Relaxed structures from a DFT study of interstitial Al at the Si core of the 90° Shockley partial in SiC (F-43m)

They can include metastable forms and reference structures, such as a clean host or a free molecule. Learned potentials proposed many of the starting structures, and made any amorphous part.

The defect in the dipole's cell (AlC288Si288, net moment 1 μB), relaxed in r2SCAN:
577
Lattice="15.0888 -15.1411 0.0158 16.9147 15.1411 -0.0209 0 0 12.3218" pbc="T T T"
Si 17.452 -12.284 0.012
C 12.051 -10.408 0.013
Si 13.835 -9.776 0.009
C 8.433 -7.878 0.025
C 13.822 -7.878 0.006
Si 10.229 -7.235 0.019
C 20.93 -5.387 0.004
C 10.254 -5.231 0.025
Si 22.702 -4.791 0.021
Si 6.525 -4.731 0.017
C 22.759 -2.905 0.022
C 27.839 -2.917 0.007
Si 2.835 -2.197 0.01
C 2.598 -0.308 0.032
C 14.354 -0.287 -0.001
Si 0.796 0.323 0.004
Si 6.013 0.366 0.022
C 16.306 2.224 -0.006
C 27.267 2.16 0.006
Si 29.04 2.833 -0.005
Si 12.841 2.907 -0.003
C 18.157 4.735 -0.001
C 23.549 4.679 0.03
C 12.869 4.77 0.001
Si 19.946 5.348 0.004
Si 25.35 5.326 0.008
Si 14.633 5.383 0
C 9.337 7.235 -0.005
C 19.947 7.244 0.002
C 14.629 7.258 0.004
Si 11.1 7.849 0.017
Si 16.391 7.888 -0.001
Si 21.727 7.866 0.009
C 11.076 9.711 0.045
C 16.346 9.774 -0.005
C 21.678 9.765 -0.005
Si 12.82 10.354 0.004
Si 18.105 10.406 -0.007
C 18.002 12.296 -0.015
Si 14.461 12.908 -0.017
Si 10.944 0.482 0.141
Si 23.548 2.753 0.065
Si 24.526 -2.326 0.168
Al 10.299 -3.029 0.269
C 25.06 -0.502 0.604
Si 8.84 0.46 1.158
C 26.591 -0.494 1.317
C 8.846 -2.965 1.449
C 13.048 -12.931 1.548
C 14.735 -10.402 1.549
C 20.029 -10.373 1.531
Si 16.505 -9.77 1.547
C 16.491 -7.883 1.544
C 21.776 -7.891 1.536
Si 18.264 -7.251 1.542
Si 23.545 -7.299 1.548
C 18.297 -5.369 1.541
Si 20.073 -4.755 1.544
Si 14.804 -4.722 1.547
C 20.164 -2.872 1.538
C 14.93 -2.835 1.547
Si 16.741 -2.196 1.538
C 22.184 -0.384 1.489
C 16.973 -0.312 1.524
Si 18.788 0.312 1.496
Si 30.166 0.314 1.512
C 3.253 2.228 1.535
C 18.975 2.199 1.527
C 8.461 2.286 1.46
C 13.704 2.282 1.539
Si 20.8 2.797 1.533
Si 4.978 2.899 1.52
Si 10.21 2.939 1.518
Si 15.466 2.882 1.538
C 20.838 4.695 1.543
C 26.243 4.667 1.542
C 10.22 4.788 1.533
C 15.51 4.758 1.541
Si 6.697 5.392 1.507
Si 11.99 5.38 1.541
Si 17.282 5.377 1.54
C 17.282 7.263 1.541
Si 13.741 7.873 1.546
Si 19.056 7.887 1.542
C 13.704 9.749 1.548
C 19.012 9.781 1.538
Si 15.449 10.395 1.537
Si 20.781 10.419 1.541
C 15.356 12.281 1.525
Si 17.09 12.93 1.526
C 16.877 14.823 1.52
Si 14.809 -12.293 1.551
Si 11.126 -9.801 1.553
C 11.125 -7.87 1.552
Si 7.482 -7.299 1.57
Si 12.935 -7.256 1.554
C 23.542 -5.451 1.557
C 7.414 -5.418 1.563
C 12.986 -5.35 1.556
Si 9.158 -4.786 1.604
Si 25.289 -4.841 1.623
C 3.765 -2.824 1.564
Si 21.935 -2.274 1.552
Si 26.962 -2.33 1.555
Si 5.526 -2.157 1.589
Si 11.788 -1.905 1.578
C 5.304 -0.266 1.615
C 11.902 -0.106 1.608
Si 3.458 0.342 1.568
Si 13.624 0.42 1.568
Si 26.268 2.726 1.554
Si 22.637 5.303 1.57
C 11.984 7.242 1.554
C 22.623 7.207 1.553
C 25.264 -2.998 1.713
C 24.389 2.106 1.657
Si 23.928 0.23 1.869
C 9.132 -0.332 2.865
Si 8.513 -2.146 3.03
C 29.272 -0.334 3.012
Si 21.355 0.266 3.019
Si 27.399 0.265 2.964
Si 7.586 2.928 3.008
C 7.583 4.785 3.038
C 15.709 -12.924 3.09
Si 17.459 -12.286 3.094
C 12.047 -10.415 3.09
C 17.393 -10.402 3.087
Si 13.832 -9.779 3.089
Si 19.149 -9.763 3.08
C 8.427 -7.898 3.101
C 13.823 -7.884 3.088
C 19.132 -7.891 3.081
Si 15.61 -7.254 3.085
Si 20.897 -7.28 3.078
Si 10.221 -7.237 3.095
C 15.654 -5.364 3.086
C 20.907 -5.422 3.083
C 10.225 -5.304 3.077
Si 22.672 -4.85 3.09
Si 6.584 -4.66 3.112
Si 12.073 -4.682 3.073
Si 17.443 -4.732 3.083
C 22.683 -3.023 3.088
C 27.842 -2.904 3.102
C 12.27 -2.786 3.13
C 17.56 -2.846 3.081
C 6.558 -2.685 3.121
Si 2.83 -2.201 3.1
Si 14.109 -2.176 3.106
Si 19.347 -2.223 3.076
C 2.607 -0.308 3.093
C 14.36 -0.295 3.116
C 19.567 -0.335 3.056
Si 0.81 0.324 3.074
Si 16.152 0.332 3.089
Si 10.892 0.376 3.088
C 16.31 2.221 3.077
C 21.667 2.153 3.097
C 27.242 2.165 3.067
C 5.826 2.338 3.067
C 11.028 2.259 3.062
Si 18.104 2.843 3.074
Si 29.028 2.823 3.061
Si 12.808 2.87 3.073
C 12.851 4.746 3.082
C 18.161 4.736 3.078
C 23.543 4.673 3.131
Si 25.346 5.318 3.092
Si 9.343 5.392 3.07
Si 14.623 5.37 3.08
Si 19.953 5.351 3.083
C 9.336 7.245 3.08
C 14.623 7.249 3.085
C 19.958 7.257 3.083
Si 11.104 7.844 3.1
Si 16.387 7.883 3.081
Si 21.745 7.887 3.09
C 11.086 9.696 3.128
C 16.343 9.77 3.078
C 21.714 9.812 3.085
Si 12.819 10.357 3.094
Si 18.102 10.404 3.078
C 17.998 12.294 3.07
Si 14.455 12.918 3.057
Si 6.011 0.485 3.212
Si 23.535 2.752 3.187
Si 24.361 -2.351 3.265
C 23.854 -0.517 3.729
Si 8.127 0.481 4.227
C 22.319 -0.505 4.404
C 26.734 -0.381 4.549
C 8.449 2.298 4.541
C 13.033 -12.934 4.623
Si 14.804 -12.298 4.629
C 14.732 -10.407 4.629
C 20.03 -10.371 4.628
Si 11.145 -9.779 4.633
Si 16.502 -9.773 4.627
C 11.133 -7.87 4.626
C 16.488 -7.887 4.625
C 21.779 -7.89 4.618
Si 18.261 -7.256 4.621
Si 23.546 -7.289 4.635
Si 7.53 -7.237 4.642
Si 12.93 -7.241 4.622
C 18.294 -5.379 4.622
C 23.544 -5.435 4.642
C 7.527 -5.305 4.637
C 12.963 -5.341 4.61
Si 20.068 -4.77 4.621
Si 9.346 -4.667 4.635
Si 14.784 -4.722 4.622
C 20.151 -2.896 4.619
C 3.769 -2.836 4.636
C 14.934 -2.838 4.636
C 9.396 -2.746 4.609
Si 21.918 -2.331 4.61
Si 26.956 -2.273 4.632
Si 5.529 -2.154 4.643
Si 16.736 -2.201 4.626
Si 11.309 -2.14 4.638
C 16.973 -0.315 4.625
Si 3.41 0.335 4.648
Si 13.466 0.348 4.639
Si 18.768 0.317 4.605
Si 30.144 0.312 4.572
C 3.252 2.228 4.622
C 13.65 2.228 4.617
C 18.964 2.207 4.618
Si 20.785 2.818 4.622
Si 26.338 2.806 4.64
Si 4.98 2.902 4.618
Si 10.201 2.904 4.596
Si 15.438 2.851 4.614
C 15.495 4.738 4.619
C 20.841 4.719 4.628
C 26.277 4.71 4.626
C 10.215 4.767 4.608
Si 6.701 5.389 4.59
Si 11.984 5.372 4.624
Si 17.275 5.365 4.619
C 11.982 7.236 4.637
C 17.279 7.255 4.621
C 22.653 7.255 4.633
Si 13.741 7.867 4.627
Si 19.056 7.883 4.623
C 13.706 9.742 4.628
C 19.013 9.777 4.619
Si 15.449 10.397 4.617
Si 20.783 10.416 4.624
C 15.355 12.287 4.605
Si 17.091 12.932 4.606
C 16.877 14.826 4.586
Si 25.298 -4.83 4.682
C 25.278 -2.978 4.738
C 5.156 -0.285 4.684
C 11.595 -0.26 4.686
C 24.559 2.139 4.742
Si 22.644 5.336 4.651
Si 24.991 0.257 4.954
C 7.829 -0.29 5.958
Si 21.529 0.258 6.048
C 12.206 -2.817 6.147
Si 8.31 -2.14 6.093
C 19.659 -0.339 6.101
C 29.355 -0.337 6.127
Si 16.117 0.328 6.15
Si 27.564 0.265 6.083
C 5.876 2.25 6.144
C 21.7 2.158 6.138
Si 7.594 2.918 6.097
C 7.582 4.776 6.124
Si 9.344 5.384 6.146
Si 14.458 12.909 6.144
C 15.704 -12.925 6.171
Si 17.455 -12.285 6.172
C 12.051 -10.41 6.173
C 17.393 -10.398 6.167
Si 13.833 -9.774 6.169
Si 19.148 -9.747 6.161
C 8.436 -7.88 6.182
C 13.82 -7.877 6.164
C 19.138 -7.875 6.161
Si 15.608 -7.252 6.165
Si 20.908 -7.262 6.159
Si 10.233 -7.239 6.168
C 15.649 -5.364 6.162
C 20.932 -5.388 6.164
C 10.265 -5.326 6.156
Si 22.702 -4.791 6.181
Si 6.583 -4.697 6.177
Si 12.088 -4.707 6.155
Si 17.442 -4.733 6.16
C 22.761 -2.906 6.183
C 27.837 -2.917 6.168
C 6.511 -2.806 6.173
C 17.569 -2.846 6.161
Si 2.85 -2.197 6.178
Si 14.058 -2.19 6.155
Si 19.36 -2.222 6.152
C 2.604 -0.308 6.194
C 14.315 -0.308 6.16
Si 0.8 0.324 6.166
Si 6.05 0.357 6.175
C 16.291 2.215 6.157
C 27.266 2.159 6.168
C 11.078 2.345 6.152
Si 18.091 2.844 6.154
Si 23.548 2.756 6.227
Si 29.04 2.833 6.156
Si 12.833 2.9 6.157
C 18.156 4.735 6.161
C 23.55 4.683 6.191
C 12.868 4.765 6.164
Si 25.349 5.332 6.169
Si 14.63 5.378 6.162
Si 19.95 5.354 6.166
C 9.337 7.237 6.156
C 14.63 7.255 6.166
C 19.959 7.253 6.165
Si 11.1 7.85 6.179
Si 16.392 7.888 6.161
Si 21.745 7.886 6.171
C 11.076 9.712 6.207
C 16.348 9.775 6.159
C 21.715 9.789 6.162
Si 12.819 10.354 6.166
Si 18.108 10.409 6.157
C 18.009 12.299 6.151
Si 24.526 -2.326 6.329
Si 10.928 0.501 6.293
C 25.06 -0.501 6.765
Si 8.825 0.494 7.326
C 26.59 -0.493 7.478
C 9.414 -2.734 7.628
C 22.186 -0.384 7.649
C 8.455 2.306 7.627
C 13.048 -12.93 7.709
Si 14.809 -12.292 7.71
C 14.735 -10.402 7.708
C 20.031 -10.373 7.69
Si 11.127 -9.801 7.714
Si 16.505 -9.77 7.707
C 11.126 -7.881 7.711
C 16.491 -7.885 7.704
C 21.776 -7.891 7.696
Si 18.264 -7.253 7.702
Si 23.545 -7.298 7.709
Si 7.536 -7.232 7.722
Si 12.929 -7.25 7.706
C 23.542 -5.451 7.718
C 18.299 -5.372 7.7
C 7.54 -5.295 7.715
C 12.968 -5.348 7.701
Si 20.075 -4.757 7.703
Si 9.36 -4.659 7.669
Si 14.782 -4.727 7.699
C 20.169 -2.874 7.697
C 3.809 -2.813 7.72
C 14.909 -2.835 7.694
Si 21.938 -2.275 7.713
Si 26.962 -2.33 7.716
Si 16.729 -2.2 7.692
Si 5.598 -2.145 7.731
Si 11.353 -2.142 7.662
C 11.776 -0.293 7.747
C 16.964 -0.315 7.68
Si 3.471 0.343 7.723
Si 13.525 0.337 7.714
Si 18.784 0.312 7.655
Si 30.165 0.315 7.673
C 3.258 2.228 7.694
C 13.658 2.224 7.699
C 18.974 2.202 7.687
Si 26.268 2.729 7.714
Si 20.804 2.805 7.693
Si 4.983 2.899 7.676
Si 10.205 2.946 7.683
Si 15.438 2.853 7.699
C 15.498 4.739 7.702
C 20.849 4.711 7.704
C 26.243 4.669 7.702
C 10.22 4.793 7.697
Si 22.654 5.329 7.73
Si 6.699 5.392 7.666
Si 11.989 5.38 7.703
Si 17.276 5.369 7.701
C 11.984 7.242 7.715
C 17.284 7.26 7.702
C 22.661 7.254 7.713
Si 13.741 7.872 7.707
Si 19.062 7.891 7.702
C 13.703 9.749 7.709
C 19.026 9.788 7.698
Si 15.448 10.395 7.697
Si 20.803 10.431 7.698
C 15.353 12.281 7.684
Si 17.086 12.931 7.683
C 16.875 14.824 7.679
Si 25.289 -4.841 7.784
C 5.33 -0.26 7.772
C 24.39 2.108 7.817
C 25.263 -2.998 7.874
Si 23.929 0.231 8.03
C 9.114 -0.282 9.077
Si 27.399 0.266 9.125
C 15.709 -12.923 9.249
C 17.393 -10.402 9.246
Si 13.833 -9.78 9.248
Si 19.149 -9.763 9.24
C 13.823 -7.885 9.244
C 19.132 -7.892 9.241
Si 15.611 -7.254 9.242
Si 20.897 -7.28 9.239
Si 10.231 -7.232 9.248
C 15.655 -5.363 9.237
C 20.908 -5.423 9.243
C 10.255 -5.3 9.233
Si 12.087 -4.707 9.234
Si 17.445 -4.732 9.238
C 22.684 -3.023 9.249
C 12.22 -2.809 9.208
C 17.566 -2.847 9.229
Si 2.828 -2.199 9.24
Si 14.094 -2.175 9.233
Si 19.35 -2.223 9.231
Si 8.599 -2.094 9.197
C 2.607 -0.306 9.245
C 19.568 -0.335 9.212
C 29.272 -0.334 9.172
Si 0.809 0.326 9.23
Si 16.141 0.331 9.238
Si 21.356 0.268 9.177
Si 10.891 0.369 9.243
C 11.024 2.245 9.219
C 16.303 2.218 9.235
C 27.242 2.166 9.227
C 5.822 2.345 9.23
Si 18.101 2.844 9.232
Si 29.028 2.824 9.224
Si 7.58 2.937 9.176
Si 12.803 2.861 9.234
C 12.848 4.739 9.242
C 18.163 4.738 9.238
C 7.581 4.791 9.202
Si 25.349 5.327 9.248
Si 9.342 5.394 9.233
Si 14.62 5.366 9.241
Si 19.958 5.358 9.243
C 9.336 7.247 9.241
C 14.622 7.246 9.244
C 19.969 7.265 9.242
Si 16.387 7.882 9.24
Si 21.76 7.902 9.247
C 16.344 9.77 9.236
C 21.745 9.829 9.24
Si 18.103 10.406 9.233
C 17.996 12.295 9.219
Si 14.454 12.918 9.217
Si 17.46 -12.285 9.252
C 12.046 -10.412 9.254
C 8.436 -7.881 9.262
Si 22.672 -4.849 9.251
Si 6.629 -4.637 9.256
C 27.841 -2.904 9.263
C 6.632 -2.67 9.267
C 14.338 -0.299 9.261
C 21.67 2.157 9.255
Si 23.537 2.757 9.346
C 23.547 4.682 9.291
Si 11.103 7.845 9.261
C 11.085 9.697 9.288
Si 12.818 10.357 9.254
Si 24.362 -2.35 9.426
Si 6.004 0.494 9.375
C 23.855 -0.516 9.89
Si 8.096 0.499 10.417
C 22.318 -0.504 10.564
Si 9.314 -4.71 10.747
Si 11.504 -2.052 10.71
C 26.735 -0.38 10.71
Si 30.144 0.312 10.731
C 8.44 2.305 10.715
C 16.878 14.826 10.744
C 13.033 -12.934 10.784
Si 14.804 -12.298 10.789
C 14.732 -10.406 10.79
C 20.028 -10.368 10.79
Si 11.145 -9.775 10.798
Si 16.503 -9.773 10.787
C 11.133 -7.851 10.797
C 16.488 -7.886 10.785
C 21.778 -7.889 10.781
Si 12.94 -7.256 10.78
Si 18.261 -7.255 10.781
Si 23.546 -7.289 10.797
Si 7.527 -7.245 10.803
C 12.989 -5.355 10.762
C 18.294 -5.377 10.781
C 23.543 -5.434 10.804
C 7.516 -5.312 10.804
Si 20.068 -4.769 10.781
Si 25.298 -4.83 10.843
Si 14.808 -4.716 10.777
C 20.15 -2.895 10.778
C 3.742 -2.838 10.768
C 14.946 -2.829 10.765
C 9.365 -2.748 10.845
Si 21.918 -2.331 10.77
Si 26.957 -2.273 10.793
Si 5.482 -2.151 10.765
Si 16.748 -2.196 10.768
C 5.139 -0.283 10.839
C 16.976 -0.311 10.773
C 11.657 -0.224 10.839
Si 3.397 0.337 10.805
Si 18.771 0.319 10.759
Si 13.507 0.37 10.797
C 3.247 2.23 10.782
C 13.662 2.24 10.777
C 18.967 2.208 10.774
Si 20.786 2.818 10.78
Si 26.338 2.807 10.799
Si 4.974 2.907 10.78
Si 10.2 2.897 10.761
Si 15.446 2.859 10.776
C 15.499 4.742 10.78
C 20.842 4.719 10.788
C 26.278 4.714 10.785
C 10.215 4.762 10.767
Si 22.644 5.334 10.811
Si 6.699 5.391 10.754
Si 11.983 5.37 10.785
Si 17.277 5.367 10.779
C 11.982 7.235 10.797
C 17.279 7.256 10.78
C 22.652 7.253 10.795
Si 13.741 7.867 10.786
Si 19.055 7.882 10.78
C 13.706 9.741 10.787
C 19.01 9.775 10.773
Si 15.448 10.396 10.776
Si 20.778 10.414 10.771
C 15.354 12.287 10.762
Si 17.09 12.932 10.761
C 25.278 -2.978 10.9
C 24.56 2.141 10.902
Si 24.992 0.258 11.114
C 7.778 -0.288 12.139
Si 21.529 0.258 12.208
Si 27.565 0.264 12.243
C 15.702 -12.925 12.332
C 17.392 -10.397 12.329
Si 19.147 -9.746 12.323
C 19.137 -7.873 12.323
Si 15.612 -7.251 12.326
Si 20.907 -7.26 12.321
C 15.654 -5.36 12.323
Si 12.197 -4.751 12.319
Si 17.446 -4.73 12.32
C 6.337 -2.839 12.297
C 12.339 -2.828 12.26
C 17.566 -2.841 12.317
Si 14.143 -2.172 12.313
Si 19.36 -2.219 12.311
Si 8.021 -2.142 12.28
C 19.658 -0.338 12.26
C 29.356 -0.337 12.288
Si 16.146 0.339 12.306
C 21.7 2.156 12.298
C 5.866 2.254 12.307
C 11.085 2.337 12.306
Si 18.099 2.846 12.313
Si 7.59 2.918 12.267
C 7.579 4.776 12.289
Si 9.344 5.381 12.307
